Q: What does r2SCAN+rVV10//rev-vdW-DF2 give for dissociation of adsorbed SiH<sub>3</sub>Cl into SiH<sub>3</sub>* and Cl* on Si-terminated TaSi<sub>2</sub>(10-12) bearing 7.9 CH<sub>3</sub> per nm² (in-plane cell area 1.53 nm²) (remark: not checked against measurements; the surface itself rearranges; an adsorbed state may be short-lived; it may split as it lands; the layer has a lower arrangement that the search missed)?
A: The reaction energy (each species adsorbed separately) is -0.81 eV.

Q: What does BEEF-vdW on rev-vdW-DF2 geometries give for an ordered monolayer of the phosphonic acid C6H7O3P (R-PO(OH)2 → RPO3* + H2, R = phenyl) on Ta(110) (clean surface) (4.35 molecules/nm², 2 per cell) (remark: this kind of calculation missed its lab check; such changes were mostly too negative)?
A: The change in work function on coating is -2.16 eV.

Task: estimate the PBEsol on rescaled r2SCAN geometries result for cleavage fracture on a (100) plane decorated with Au_Mo substitutional defects in cubic Mo (space group Im-3m) (1 Au per 4 primitive in-plane unit cells (planar density 2.52 × 10¹⁴ cm⁻²), electrically neutral cell, fracture plane between layers initially 1.58 Å apart) (remark: the same calculation in r2SCAN missed its lab check; may be of another magnetic state).
Answer: change in the relaxed work of separation per Au atom (its segregation energy from the crystal to the new surface, negative if it embrittles) -2.75 eV and relative change in the relaxed work of separation (from the pure crystal's) -15.9 %

Q: What does DD-r2SCAN give for a vacancy–S defect pair (Va<sub>O</sub>–S<sub>O</sub>) in tetragonal HfSiO<sub>4</sub> (space group I4<sub>1</sub>/amd) (lowest-energy structure on the migration pathway) (remark: not checked against measurements)?
A: The lowest principal value of the elastic dipole (positive if it expands the crystal) (charge 0) is 1.1 eV, the middle principal value of the elastic dipole (positive if it expands the crystal) (charge 0) is 6.8 eV and the highest principal value of the elastic dipole (positive if it expands the crystal) (charge 0) is 25.6 eV.

Q: What does RPBE//rev-vdW-DF2 give for the surface reaction CH<sub>3</sub>N(CH<sub>3</sub>)CH<sub>2</sub>CH_ads → CH<sub>3</sub>N(CH<sub>3</sub>)CHCH_ads + H_ads on CoSi<sub>2</sub>(110), Co/Si termination?
A: The activation barrier from the adsorbed reactant is 0.88 eV.

Task: estimate the r2SCAN meta-GGA result for an O atom (neighbours Ga at 1.82 Å (which has 4 O), Ga at 1.82 Å (3 O), In at 2.16 Å (6 O); 3.1 Å from the defect) at an O vacancy with one H 2.3 Å away (charge 0; as H on metal; the missing O was bonded to 1 Ga and 2 Zn; the metals nearest to the vacant site are Ga at 1.6 Å, Zn at 2.0 Å, Zn at 2.7 Å, Ga at 3.0 Å and Ga at 3.7 Å) in low-density amorphous structure of InGaZnO<sub>4</sub> at 5.53 grams per cubic centimetre (remark: not checked against measurements; a learned potential made the glass; the structure isn't a minimum in HSE06; it may ionize in a larger cell; this form is never the stable one in HSE06).
Answer: isotropic ¹⁷O hyperfine coupling -50.8 MHz, principal ¹⁷O hyperfine value (smallest in size) -43.5 MHz, principal ¹⁷O hyperfine value (middle in size) -43.6 MHz and principal ¹⁷O hyperfine value (largest in size) -65.2 MHz

Q: What does RPBE//r2SCAN+rVV10 give for the removal of one surface atom as H2O(g) on pristine rutile SnO<sub>2</sub>(110) after adsorption of 1.6 HF/nm² (surface area of 1.29 nm² per cell) (remark: not checked against measurements; an upper bound; sensitive to the slab's thickness)?
A: The removal energy (at the easiest site found, with any ligands taken from the surface) is 3.20 eV.

Task: estimate the PBEsol on HSE06 geometries result for Fe on Al's site in wurtzite AlN (space group P63mc) (charge -1, spin 2, about Cs symmetry, nucleus: Fe with 4 N at 2.02 to 2.08 Å, part of the defect and with the most spin) (remark: not a gapped ground state in this method).
Answer: net spin on the atom (in its Voronoi cell) 3.378 electrons

Q: What does PBEsol on r2SCAN geometries give for an extra Ti atom in amorphous TiB2 (relaxed from the largest voids, mean over sites) (remark: not checked against measurements; a learned potential made the glass; the glass settled further at some sites)?
A: The solution energy (against bulk Ti) is -1.78 eV.

Task: estimate the harmonic transition-state theory on RPBE//rev-vdW-DF2 result for the reaction Al(N(CH3)2)(hfac)* → Al(N(CH3)2)* + hfac* on Al/Cu-terminated θ-CuAl2(101) (hfac: hexafluoroacetylacetonate) (remark: the surface itself rearranges; a much lower path may exist; DFT didn't follow the whole path).
Answer: log10 of the forward rate constant in s⁻¹ (200 °C) -2.3, log10 of the forward rate constant in s⁻¹ (300 °C) 0.4, log10 of the forward rate constant in s⁻¹ (400 °C) 2.4 and log10 of the backward rate constant in s⁻¹ (300 °C, per site at unit coverages) 13.1

Q: What does HSE06 hybrid DFT give for a Cu–Ge defect pair (Cu<sub>i</sub>–Ge<sub>Si</sub>) in α-quartz SiO<sub>2</sub> (charge +2, spin 1/2, about C1 symmetry, nucleus: O with 2 Si at 1.68 to 1.69 Å and 1 Cu at 1.90 Å, 1.9 Å from the atom with the most spin)?
A: The isotropic ¹⁷O hyperfine coupling a is -29.5 MHz, the axial ¹⁷O hyperfine coupling b (A∥ = a + 2b) is -10.0 MHz, the quadrupole coupling eQVzz/h of ¹⁷O is 5.39 MHz, the field-gradient asymmetry η is 0.49, the net spin on the atom (in its Voronoi cell) is 0.051 electrons and the net s spin on the atom (in its PAW sphere) is 0.004 electrons.

Task: estimate the HSE06 ΔSCF on r2SCAN geometries result for an O atom (neighbours Ga at 1.87 Å (which has 4 O), Ga at 1.88 Å (2 O), Zn at 1.93 Å (4 O); 2.73 Å from the defect) at an O vacancy holding one H (charge -1; as H on metal; the missing O was bonded to 2 Ga and 2 Zn; nearest metals Ga at 1.1 Å, Ga at 1.7 Å, Zn at 2.3 Å, Zn at 2.4 Å and Zn at 3.5 Å) in Ga-Zn-O in the amorphous phase (Ga:Zn at. ratio 1:1) (remark: not checked against measurements; a learned potential made the glass; metals trap two of the electrons; without the cell's charged background, about 0.2 eV higher per unit of positive charge).
Answer: core-level O 1s binding-energy shift (relative to its element's mean in the defect-free film) -0.12 eV

Task: estimate the ωB97M-V/C-PCM//B3LYP-D4 with no outer waters result for the aqueous equilibrium [HfF3(H2O)5]⁺ + F⁻ ⇌ [HfF4(H2O)4] + H2O (remark: the same calculation in ωB97M-V/SMD missed its lab check; a structure keeps a stray imaginary mode).
Answer: log10 of the binding constant at 25 °C 22.4

Task: estimate the ωB97M-V with measured sublimation enthalpies and rev-vdW-DF2's formation energy of the solid result for the reaction Rh(acac)3(g) + SiHCl3(g) + 5/2 H2(g) → RhSi(s) + 3 CH3CCH(g) + 3 CH2CO(g) + 3 HCl(g) + 3 H2O(g) (acac: acetylacetonate) (remark: this method missed its lab check).
Answer: reaction enthalpy at 298 K 8.44 eV

Q: What does HISS give for C on O's site next to interstitial H in alpha-Al2O3 (space group R-3c) (net spin 1 μB at charge 0 and 0 μB at charge -1) (remark: such values missed their lab check)?
A: The relaxation energy (charge 0, from the geometry of charge -1) is 1.60 eV, the Huang Rhys factor (charge 0, from the geometry of charge -1) is 20, the effective phonon energy (charge 0, along the 0/-1 configuration coordinate) is 72 meV, the relaxation energy (charge -1, from the geometry of charge 0) is 1.77 eV, the Huang Rhys factor (charge -1, from the geometry of charge 0) is 22 and the effective phonon energy (charge -1, along the 0/-1 configuration coordinate) is 76 meV.

Task: estimate the DFT (PBEsol) result for the band of the N-C stretch of CH2 bonded to C and N (mixed with the N-C stretch of CH3 bonded to N; the higher in wavenumber of 2 such; 3 modes per cell) at the reacting site after the step N-H* + Hf(NEtMe)4 → N-Hf(NEtMe)3* + HNEtMe on Si(100)-(2×1) with 0.5 ML NH<sub>2</sub> and 0.5 ML H (one of each on every dimer, NH<sub>2</sub> all on one side of the row) (in-plane cell area of 1.2 nm²) (remark: not checked against measurements; the product may have lower forms; rough, from few k-points).
Answer: infrared intensity (per cell, summed over both in-plane directions) 190 km/mol

Task: estimate the transition-state theory on RPBE with r2SCAN+rVV10's prefactor result for a lone Pd ad-atom on Nb(110) (remark: the same calculation in r2SCAN+rVV10 missed its lab check on barriers).
Answer: rate per path of hopping in the easiest direction (25 °C) 160000 s⁻¹, rate per path of hopping in the easiest direction (100 °C) 3.9e+06 s⁻¹, rate per path of hopping in the easiest direction (250 °C) 1.5e+08 s⁻¹ and rate per path of hopping in the easiest direction (400 °C) 1.2e+09 s⁻¹

Q: What does r2SCAN+rVV10//rev-vdW-DF2 give for Rh(CH<sub>2</sub>CHCHCH<sub>2</sub>)* on Rh(100) (remark: the same calculation in rev-vdW-DF2 missed its lab check)?
A: The formation energy (against Rh(s), CH4(g) and H2(g)) is 3.21 eV.

Task: estimate the r2SCAN ΔSCF result for In-Ga-O in the amorphous phase (In:Ga at. ratio 3:1) (pristine, quenched model 7) (remark: such values missed their lab check; a learned potential made the glass).
Answer: change in the mean binding-energy difference O 1s less In 3d (relative to crystalline In2O3) -0.03 eV and change in the mean binding-energy difference O 1s less Ga 2p (relative to crystalline β-Ga2O3) -0.39 eV

Task: estimate the harmonic transition-state theory on RPBE//rev-vdW-DF2 result for the reaction Ti(N(CH3)2)2Cl2* + H* → Ti(N(CH3)2)2Cl* + HCl* on Al-terminated γ-TiAl(110) precovered with 6.6 H per nm² (in-plane cell area 1.37 nm²) (remark: the layer rearranges into a lower form than its reference; the layer has a lower arrangement that the search missed; only an estimate, as no saddle converged; may be too fast, as any rise to the separated fragments isn't counted).
Answer: log10 of the forward rate constant in s⁻¹ (200 °C, per site at unit coverages) -4.6, log10 of the forward rate constant in s⁻¹ (300 °C, per site at unit coverages) -1.4 and log10 of the forward rate constant in s⁻¹ (400 °C, per site at unit coverages) 0.9

Q: What does r2SCAN+rVV10//rev-vdW-DF2 give for Ti(N(CH3)2)2Cl2 adsorbed on Al-terminated Al3Ti(110) precovered with 5.0 C2H5 per nm² (1.4 nm² cell) (remark: the same calculation in rev-vdW-DF2 missed its lab check on clean surfaces; it binds differently on the clean surface)?
A: The change in adsorption energy from the clean surface (positive if weaker) is 1.75 eV.

Q: What does B3LYP-D4/C-PCM with no outer waters give for [In(H<sub>3</sub>SiO<sub>4</sub>)<sub>2</sub>(H<sub>2</sub>O)<sub>5</sub>]⁺(aq) (pentagonal bipyramidal, singlet, ligand bound by 2 O, protonated at O ×6; ligand, in any protonation state: silicate)?
A: The O-H bond length of the most positive H is 0.971 Å, the zero-point energy is 580.2 kJ/mol and the coordination number of In is 7.

Q: What does r2SCAN on HSE06 geometries give for C on O's site next to Sr on Zr's site in monoclinic ZrO2 (space group P21/c) (charge -1, spin 1/2, on the O site with 3 Zr at a mean 2.09 Å, about C1 symmetry, nucleus: Zr with 6 O at 2.04 to 2.32 Å and 1 C at 2.27 Å, 2.27 Å from the atom with the most spin) (remark: the isotropic part lacks core polarization; in a test radical the isotropic part was over 25% off the all-electron value)?
A: The axial ⁹¹Zr hyperfine coupling b (A∥ = a + 2b) is -1.15 MHz.

Task: estimate the DD-RSH-CAM result for a Sr substitutional on Mg (Sr<sub>Mg</sub>) in tetragonal MgZnSe<sub>2</sub> (space group P-4m2) (alloy with an ordered atomic arrangement).
Answer: transition level above valence band (+2/0) 0.32 eV and transition level below conduction band (+2/0) 3.43 eV